First-principles data

SevenNet-l3i5 (machine-learned potential) gives Cl substituting for O (next to 1 Hf and 1 Zr) in Ba3Hf2ZrO9 (space group P-3m1) (1 in 18) a substitution energy of 3.39 eV.
r2SCAN predicts that a Ga dopant on a vanadium site (Ga_V) in dreyerite (BVO) (1 out of 6) (remark: doubtful: two programs disagree under PBEsol) has a substitution energy of 6.56 eV.
r2SCAN+D3(BJ) gives a C dopant on an As site (C_As) in Sb2AsS2 (space group C2/m) (1 out of 6) a substitution energy of 3.21 eV.
MS0 predicts that Sb substituting for Pb in MgPbBr4 (space group P2/m) (1 in 4) (remark: doubtful: it includes the strain energy of another functional's geometry) has a substitution energy of 2.42 eV.
PET-OMAD-S (machine-learned potential) predicts that a Cl dopant on a S site (Cl_S) in Bi2Cu2LaS2O4 (space group C2/m) (1 out of 8) (remark: doubtful: it includes the strain energy of another functional's geometry) has a substitution energy of -1.01 eV.
PBEsol gives Pd substituting for Au (6-fold site) in Ca2Au9Sn (space group C2/m) (1 in 27) a substitution energy of -0.29 eV.
LDA predicts that a Ge dopant on a Ga site (Ge_Ga) in SnGaTi4 (space group P-6m2) (1 out of 6) (remark: doubtful: it includes the strain energy of another functional's geometry) has a substitution energy of -0.42 eV.
r2SCAN+SOC gives an As dopant on a Ge site (As_Ge) (5-fold site) in Rh4ScLa2Ge3 (space group C222) (1 out of 9) (remark: doubtful: it includes the strain energy of another functional's geometry) a substitution energy of -0.38 eV.
r2SCAN gives a Cd dopant on a Ge site (Cd_Ge) in Ti5Ge3 (space group P63/mcm) (1 out of 12) a substitution energy of 2.63 eV.
PBEsol predicts that a P dopant on an As site (P_As) (site 1 of 3) in In8N3As5 (space group Pmm2) (1 out of 10) has a substitution energy of 0.01 eV.
HSE06 gives a B dopant on an O site (B_O) in Cu6YO8 (space group Fm-3m) (1 out of 32) (remark: doubtful: it includes the strain energy of another functional's geometry) a substitution energy of -2.85 eV.
PBEsol gives a Hf dopant on an Al site (Hf_Al) in AlWO4 (space group C2/m) (1 out of 6) (remark: doubtful: the cell's symmetry or starting geometry may have kept it from a lower structure) a substitution energy of 0.81 eV.